DFT results

Mo4S6TeSe, free-standing 2D crystal by HSE06 → theoretical band gap 2.00 eV
CdSnF6 (R-3, no. 148), Bi_Sn, doped at 1 in 4, biaxially strained by +3% in the (0001) plane by PBE → net spin moment of the cell 1 μB, largest spin moment on one atom 0.126 μB
NiSi, (001) film, about 11 Å thick, with Al for the outermost Si by PBE → mean distance to the nearest neighbour 2.283 Å, height between the outermost atoms 10.08 Å, distance from a replaced site to the nearest atom of the rest of the film 2.335 Å
GeS2 (P42/nmc, no. 137), free-standing 2D crystal, 2 layers thick by PBEsol+D3 → electron effective mass 0.25 electron masses